## a Ga vacancy near the interface of HfO2 on GaAs(110), 3.3 Å into the GaAs from interface 2, the lower (110) face of GaAs against HfO2, at a site bonded to 4 As, Fermi level at the VBM of GaAs, against α-Ga
HISS results
remark: one site in one model; the defect moves or rebonds away from this site; not converged with the cell's size; a hybrid's energy for a metal is a doubtful reference; not checked against measurements
E^f (q = +3): 2.53 eV

## cyclic adsorbate cyclo[CH₂CH₂CH₂CHCH₂CH₂CHCH] on an Ir(100) slab
RPBE//rev-vdW-DF2 results
remark: the same calculation in rev-vdW-DF2 missed its lab check
energy of formation from CH₄(g) and H₂(g): 8.42 eV

## B on Si's site near the interface of pseudomorphic Si0.75Ge0.25 on Si(001), 2.0 Å into the Si from interface 1, at a site bonded to 4 Si, Fermi level at the VBM of Si0.75Ge0.25, against α-rhombohedral B and Si
HSE06 results
remark: one site in one model; not checked against measurements
E^f (q = -1): 1.01 eV

## Cu(CH3C(O)CHC(CH2)O)(P(CH3)3) adsorbed on Al/Cu-terminated η2-CuAl(001) (axes b < c < a)
RPBE//rev-vdW-DF2 results
remark: the same calculation in rev-vdW-DF2 missed its lab check; a bond is so stretched that an adsorbate may be little more than its pieces
E_f [Cu(s)/CH₄(g)/H₂O(g)/PH₃(g)/H₂(g) references]: 6.42 eV

## SiH2CH3 adsorbed on Ni-terminated δ-Ni2Si(100) (axes b < a < c) precovered with 7.6 CH3 per nm², 1.05 nm² cell
rev-vdW-DF2 results
remark: this method missed its lab check on clean surfaces; the surface itself rearranges; the layer rearranges into a higher form than its reference, and a lower one may exist; the search may have missed a lower arrangement of the layer
E_form (ref. CH₄(g), SiH₄(g), H₂(g)): 0.25 eV
change in adsorption energy relative to the clean surface (positive = weaker binding): 1.99 eV

## NH₂ on Ru(101̄5) with 8.9 preadsorbed NH per nm², surface cell area 1.35 nm²
optB88-vdW//rev-vdW-DF2 results
remark: the same calculation in rev-vdW-DF2 missed its lab check on clean surfaces
energy of formation from NH₃(g) and H₂(g): -0.64 eV
change in adsorption energy relative to the clean surface (positive = weaker binding): 0.65 eV

## V_Ga near the HfO₂/(0001)-oriented GaN interface, interface 1 between Ga-polar GaN (0001) and HfO₂, 6.1 Å into the GaN, site with 4 N bonds, εF at VBM of GaN, α-Ga reference
HISS results
remark: one site in one model; the defect moves or rebonds away from this site; a hybrid's energy for a metal is a doubtful reference; not checked against measurements
E^f (q = +3): 3.99 eV
E^f (q = +2): 5.85 eV

## HfNF₃ on the mixed hafnium/nitrogen-terminated HfN (100) surface
rev-vdW-DF2 results
remark: this method missed its lab check
formation energy taking Hf(s), HF(g), NH₃(g) and H₂(g) as the reference states: -8.26 eV

## Pt(CH3)3Cp adsorbed on Si-terminated PtSi(011) (axes b < a < c) precovered with 15.8 Si per nm², 1.58 nm² cell
r2SCAN+rVV10//rev-vdW-DF2 results
remark: the same calculation in rev-vdW-DF2 missed its lab check on clean surfaces; the search may have missed a lower arrangement of the layer
formation energy (against Pt(CH3)3Cp(g)): -0.68 eV

## germanium vacancy (V_Ge) near the interface of SiO₂ with (001)-oriented Si₀.₅Ge₀.₅ biaxially strained to match silicon, 4.9 Å inside the Si₀.₅Ge₀.₅ at interface 2, a site bonded to 2 Ge and 2 Si, Fermi level at Si₀.₅Ge₀.₅ VBM, with Ge as reservoir
r2SCAN results
remark: one site in one model; not converged with the cell's size; not checked against measurements
E^f (q = +1): 3.49 eV
E^f (q = -1): 3.11 eV

## a Ge vacancy near the interface of SiO2 on relaxed Si0.25Ge0.75(001), 9.0 Å into the Si0.25Ge0.75 from interface 2, at a site bonded to 3 Ge + 1 Si, Fermi level at the VBM of Si0.25Ge0.75, against Ge
HISS results
remark: one site in one model; not checked against measurements
E^f (q = -4): 7.80 eV

## Si vacancy near the interface of SiO₂ on the polar faces of 4H-SiC (model 3), 3.2 Å into the 4H-SiC from interface 1, the Si face, (0001), of 4H-SiC against SiO2, at a site bonded to 4 C, Fermi level at the VBM of 4H-SiC, against Si
r2SCAN results
remark: one site in one model; the defect moves or rebonds away from this site; a broken-symmetry spin state; not checked against measurements
E^f (q = 0): 7.28 eV

## one H substituting for O in amorphous In-Ga-Mg oxide (In:Ga:Mg = 1:1:1), mean over sites, Fermi level at the conduction band minimum, against ½O₂ and ½H₂
HSE06 (relaxed in HSE06) results
remark: a learned potential made the glass; not checked against measurements
defect formation energy E^f[X^q] for q = +1: 3.65 eV

## H interstitial near the amorphous La₂O₃/amorphous SiO₂ interface, amorphous SiO₂ layer, 2.4 Å away from interface 1, bonded to 1 oxygen when the charge is +1 and to 1 silicon when it is -1, Fermi level at the top of the valence band of amorphous La₂O₃, with respect to H₂ molecules
HISS results
remark: one site in one model; includes a wider rearrangement of the stack; not converged with the cell's size; not checked against measurements
E^f (q = -1): 4.45 eV

## HCO/Rh(111) with 1.9 EtCp nm⁻² preadsorbed, surface cell area 1.57 nm²
optB88-vdW//rev-vdW-DF2 results
remark: the same calculation in rev-vdW-DF2 missed its lab check on clean surfaces
E_form (ref. CH₄(g), H₂O(g), H₂(g)): 1.09 eV

## dmap adsorbed on Al-terminated NiAl(100), dmap: 1-dimethylamino-2-propoxide
rev-vdW-DF2 results
remark: this method missed its lab check
formation energy with CH₄(g), H₂O(g), NH₃(g) and H₂(g) as reference species: 1.82 eV

## RuH(PF₃)₃ on the mixed aluminum/ruthenium-terminated RuAl (110) surface
RPBE//rev-vdW-DF2 results
remark: the same calculation in rev-vdW-DF2 missed its lab check; some starts fell apart, so it may be short-lived
formation energy taking Ru(s), HF(g), PH₃(g) and H₂(g) as the reference states: -5.07 eV

## O interstitial near the amorphous Al₂O₃/amorphous InGaZn₄O₇ interface, 1.4 Å into the amorphous Al2O3 from interface 2, bonded to 2 Al + 1 In at charge +1, bonded to 2 Al + 1 In at charge -2, Fermi level at the VBM of amorphous InGaZn4O7, against O2 molecules
HISS results
remark: one site in one model; the defect moves or rebonds away from this site; not checked against measurements
E^f (q = -2): 5.12 eV

## interstitial Cl near the interface of amorphous HfO2 on amorphous InGaZn4O7, 3.2 Å into the amorphous InGaZn4O7 from interface 2, bonded to 3 Hf + 1 In + 1 Zn at charge +3, bonded to 2 Zn at charge -1, Fermi level at the VBM of amorphous InGaZn4O7, against Cl2 molecules
HISS results
remark: one site in one model; includes a wider rearrangement of the stack; not converged with the cell's size; its depth differs with its charge; not checked against measurements
E^f (q = +3): -2.31 eV
E^f (q = +2): -1.42 eV

## In on P's site near the interface of pseudomorphic In0.5Ga0.5As on InP(001), 5.2 Å into the InP from interface 1, at a site bonded to 4 In, Fermi level at the VBM of In0.5Ga0.5As, against tetragonal In and black P
HSE06 results
remark: one site in one model; not converged with the cell's size; a hybrid's energy for a metal is a doubtful reference; not checked against measurements
E^f (q = +2): 3.08 eV

## N_O near the SiO₂/Al₀.₂₅Ga₀.₇₅N polar-face interfaces, 2.2 Å into the amorphous SiO2 from interface 1, the metal face, (0001), of Al0.25Ga0.75N against SiO2, at a site bonded to 2 Si, Fermi level at the VBM of Al0.25Ga0.75N, against N2 molecules and O2 molecules
HISS results
remark: one site in one model; includes a wider rearrangement of the stack; not checked against measurements
E^f (q = +2): 2.42 eV
E^f (q = -1): 7.30 eV
E^f (q = -2): 12.89 eV

## BOC(CH₃)(CHC(CH₃)(O)) surface species on Mo(111)
optB88-vdW//rev-vdW-DF2 results
remark: the same calculation in rev-vdW-DF2 missed its lab check
formation energy with BH₃(g), H₂O(g), CH₄(g) and H₂(g) as reference species: 1.23 eV

## interstitial H near the interface of GeO2 on Ge(001), 5.0 Å into the amorphous GeO2 from interface 1, bonded to 1 O at charge +1, bonded to 1 O at charge -1, Fermi level at the VBM of Ge, against H2 molecules
HISS results
remark: one site in one model; includes a wider rearrangement of the stack; the H stays a proton, with its electrons on the stack's own atoms; not converged with the cell's size; not checked against measurements
E^f (q = -1): 1.04 eV

## Ti(CH₂)–TiSi₂(131) adsorption system (Strukturbericht C54 substrate, Si/Ti termination, Miller indices in the a < b < c setting)
RPBE//rev-vdW-DF2 results
remark: the same calculation in rev-vdW-DF2 missed its lab check
energy of formation from Ti(s), CH₄(g) and H₂(g): 1.19 eV

## O interstitial near the interfaces of HfO₂ on SiO₂ on Si(110), 3.5 Å into the amorphous HfO2 from interface 3, the second interface of SiO2 with HfO2, bonded to 1 Hf + 1 Si at charge 0, bonded to 2 Hf + 1 Si at charge -2, Fermi level at the VBM of Si, against O2 molecules
r2SCAN results
remark: one site in one model; the defect moves or rebonds away from this site; not checked against measurements
E^f (q = 0): 0.42 eV

## Co(CH3C(O)CC(CH3)O) adsorbed on Co/Si-terminated CoSi2(110)
r2SCAN+rVV10//rev-vdW-DF2 results
remark: the same calculation in rev-vdW-DF2 missed its lab check
formation energy taking Co(s), CH₄(g), H₂O(g) and H₂(g) as the reference states: 3.99 eV

## Cu(acac) adsorbed on Al/Cu-terminated θ-CuAl2(101), acac: acetylacetonate
rev-vdW-DF2 results
remark: this method missed its lab check; some starts fell apart, so it may be short-lived
formation energy taking Cu(s), CH₄(g), H₂O(g) and H₂(g) as the reference states: 3.57 eV

## SiHN(C(CH3)(NCH3))(CH3) adsorbed on Ni/Si-terminated NiSi(010) (axes b < a < c)
r2SCAN+rVV10//rev-vdW-DF2 results
remark: the same calculation in rev-vdW-DF2 missed its lab check
formation energy with CH₄(g), NH₃(g), SiH₄(g) and H₂(g) as reference species: 2.13 eV

## CH₃CHCHC* on Al-terminated Ni₂Al₃(101̄1)
r2SCAN+rVV10//rev-vdW-DF2 results
remark: the same calculation in rev-vdW-DF2 missed its lab check
energy of formation from CH₄(g) and H₂(g): 3.61 eV

## interstitial O in amorphous In-Ga-Zn oxide (In:Ga:Zn = 4:1:1), at a site where it rests at charge 0 as a peroxide ion, with O bonded to Ga at 2.00 Å, In at 2.26 Å, Zn at 2.30 Å, and O bonded to Zn at 1.99 Å, Ga at 2.03 Å, In at 2.28 Å, Fermi level at the conduction band minimum, against ½O2
HSE06 results
remark: a learned potential made the glass; not checked against measurements, and a related check on crystals missed; one site in one model; includes a lasting rearrangement of the glass
defect formation energy E^f[X^q] for q = 0: 1.21 eV
defect formation energy E^f[X^q] for q = -2: -0.87 eV

## CH₂ adsorbed on the ZrAl₃(110) surface, D0₂₃ structure, Al-terminated
RPBE//rev-vdW-DF2 results
remark: the same calculation in rev-vdW-DF2 missed its lab check
energy of formation from CH₄(g) and H₂(g): 0.67 eV

## O interstitial near the Ge(001) interface with Al₂O₃, 0.5 Å into the Ge from interface 2, the lower (001) face of Ge against Al2O3, bonded to 3 Ge at charge 0, bonded to 1 Al + 2 Ge at charge -2, Fermi level at the VBM of Ge, against O2 molecules
HSE06 results
remark: one site in one model; includes a wider rearrangement of the stack; the defect moves or rebonds away from this site; not converged with the cell's size; not checked against measurements
E^f (q = -1): -0.96 eV